First-principles data

1. Ag3Al5 (Cm, no. 8): EAM (force field) (remark: without LO-TO splitting) highest zone-center phonon frequency 288 cm-1